First-principles data

hybrid DFT (HSE06) run on rutile SnO2 (P42/mnm), Ga on Sn's site next to Ta on Sn's site, charge +1, spin 1/2, about Cs symmetry, nucleus: Sn with 6 O at 2.05 to 2.09 Å, 4.73 Å from the atom with the most spin, mean of 2 alike (remark: the isotropic part lacks core polarization) finished: A(¹¹⁹Sn) principal value (smallest in magnitude) = 17.4 MHz, A(¹¹⁹Sn) principal value (middle in magnitude) = 20.6 MHz, tin-119 hyperfine tensor eigenvalue with the largest absolute value = 20.7 MHz
hybrid DFT (HSE06) run on GaN, Sn_Ga-Cd_Ga complex, charge +1, spin 1/2, about Cs symmetry, nucleus: Sn with 4 N at 2.02 to 2.05 Å, part of the defect, 5.2 Å from the atom with the most spin (remark: the isotropic part lacks core polarization) finished: A(¹¹⁹Sn) principal value (smallest in magnitude) = 27.1 MHz, A(¹¹⁹Sn) principal value (middle in magnitude) = 38.1 MHz, tin-119 hyperfine tensor eigenvalue with the largest absolute value = 38.1 MHz
hybrid DFT (HSE06) run on GaAs, H_i-Sn_Ga complex, charge +1, spin 1/2, about C3v symmetry, nucleus: Sn with 4 As at 2.60 to 2.95 Å, part of the defect and with the most spin (remark: this charge is never the stable one; the isotropic part lacks core polarization) finished: A(¹¹⁹Sn) principal value (smallest in magnitude) = -3778 MHz, A(¹¹⁹Sn) principal value (middle in magnitude) = -3778 MHz, tin-119 hyperfine tensor eigenvalue with the largest absolute value = -4648 MHz